First-principles data

- amorphous In-Zn mixed oxide with a molar In-to-Zn ratio of 2:1, O atom (bonded to 3 In; 2.98 Å from the defect) at interstitial H (charge +1; as a hydroxyl; nearest metals In at 2.6 Å, Zn at 2.6 Å, In at 2.7 Å, In at 2.7 Å and In at 3.0 Å): LAK on r2SCAN geometries (remark: such values missed their lab check; a learned potential made the glass; includes a lasting rearrangement of the glass) C_Q(¹⁷O) 3.51 MHz
- am-InGaZnO4, O atom (bonded to 1 In, 1 Ga and 1 Zn; 3.18 Å from the defect) at an O vacancy with one H 4.2 Å away (charge -1; as H on metal; the missing O was bonded to 2 In, 1 Ga and 1 Zn; the metals nearest to the vacant site are In at 1.6 Å, In at 2.0 Å, Zn at 2.2 Å, Ga at 3.3 Å and Ga at 3.4 Å): LAK on r2SCAN geometries (remark: such values missed their lab check; a learned potential made the glass; metals trap two of the electrons, and in HSE06 such forms are almost never as stable as charge +1) C_Q(¹⁷O) 5.39 MHz
- a-In–Ga–Zn–O with cation ratio In:Ga:Zn = 2:1:3, O atom (bonded to 3 Zn; 3.03 Å from the defect) at an O vacancy holding one H (charge -1; as H on metal; the missing O was bonded to 2 In and 2 Zn; nearest metals Zn at 1.5 Å, In at 1.7 Å, Zn at 2.1 Å, In at 2.5 Å and In at 3.5 Å): LAK on r2SCAN geometries (remark: such values missed their lab check; a learned potential made the glass; it may ionize in a larger cell; metals trap two of the electrons, and in HSE06 such forms are almost never as stable as charge +1) C_Q(¹⁷O) 4.27 MHz
- amorphous In-Zn oxide (In:Zn = 1:3), O atom (bonded to 4 Zn; 2.69 Å from the defect) at interstitial H (charge +1; as a hydroxyl; nearest metals Zn at 2.3 Å, Zn at 2.5 Å, Zn at 2.5 Å, Zn at 2.5 Å and In at 2.6 Å): r²SCAN (remark: such values missed their lab check; a learned potential made the glass) C_Q(¹⁷O) -2.29 MHz, EFG asymmetry parameter η 0.34